GeSe4Sn (space group I-4) was studied in MS2, where its directional harmonic mean hole mass ⟨1/m_h*⟩⁻¹ equals 0.522 m_0.
O2PbTeTi (space group P4mm) was studied in WC, where its directional harmonic mean hole mass ⟨1/m_h*⟩⁻¹ equals 0.483 m_0.
Al4GaSb5 (space group R3m) was studied in LDA, where its directional harmonic mean hole mass ⟨1/m_h*⟩⁻¹ equals 0.144 m_0.
zirconium disulfide (space group Pca2_1) (+1.5% [100] uniaxial strain) was studied in RPBE, where its directional harmonic mean hole mass ⟨1/m_h*⟩⁻¹ equals 0.356 m_0.
Within GGA-PBE, BaCaHf2O6 (space group Fm-3m) (remark: doubtful) is found to have a directional harmonic mean hole mass ⟨1/m_h*⟩⁻¹ of 1.289 m_0.
HgMn3S3Se (space group Pm) was studied in GGA-PBE, where its directional harmonic mean hole mass ⟨1/m_h*⟩⁻¹ equals 0.329 m_0 and its maximum atom-resolved spin moment equals 4.593 μ_B.
Within GGA-PBEsol, GaInN2 (space group P3m1) is found to have a directional harmonic mean hole mass ⟨1/m_h*⟩⁻¹ of 0.140 m_0.
Al2In3P4Sb (space group Cm) was studied in GGA-PBEsol, where its directional harmonic mean hole mass ⟨1/m_h*⟩⁻¹ equals 0.316 m_0.
Within GFN1-xTB (tight binding), GeSi9 (space group Cm) (at 3 gigapascals) is found to have a directional harmonic mean hole mass ⟨1/m_h*⟩⁻¹ of 0.282 m_0.
Within PBE+D3(BJ), MoSe4Te4W3 (space group Pmm2) (uniaxial ε_[001] = -3%, ε_⊥ = 0) (remark: doubtful) is found to have a directional harmonic mean hole mass ⟨1/m_h*⟩⁻¹ of 0.572 m_0.
Within GFN1-xTB (tight binding), GeN8Si5 (space group Pm) (biaxial ε_∥ = -1.2%, (001) plane) is found to have a directional harmonic mean hole mass ⟨1/m_h*⟩⁻¹ of 1.878 m_0, an elastic strain energy of 3.379 meV/atom and an average in-plane stress (σ_xx + σ_yy)/2 (tensile > 0) of -3.940 GPa.
BaCaCl2F2 (space group R3m) was studied in PBE+D3 (remark: doubtful), where its directional harmonic mean hole mass ⟨1/m_h*⟩⁻¹ equals 8.001 m_0.
O8Si2SnTi (space group Pmmm) was studied in GGA-PBE, where its directional harmonic mean hole mass ⟨1/m_h*⟩⁻¹ equals 1.776 m_0, its G_H equals 120.7 GPa and its Hill Young's modulus E_H equals 305.5 GPa.
Ba2BiO6Ta (space group Pmm2) was studied in GGA-PBEsol (remark: doubtful), where its directional harmonic mean hole mass ⟨1/m_h*⟩⁻¹ equals 1.102 m_0.
Ca3Mn2O8 (space group R-3m) was studied in r²SCAN, where its directional harmonic mean hole mass ⟨1/m_h*⟩⁻¹ equals 2.094 m_0 and its maximum atom-resolved spin moment equals 1.678 μ_B.
Within PBE+D4, Al4AsBa2P3 (space group P2_1) (-1% [100] uniaxial strain) is found to have a directional harmonic mean hole mass ⟨1/m_h*⟩⁻¹ of 0.644 m_0, an elastic strain energy of 0.461 meV/atom and a longitudinal stress in uniaxial tension (+) or compression (−) of -0.605 GPa.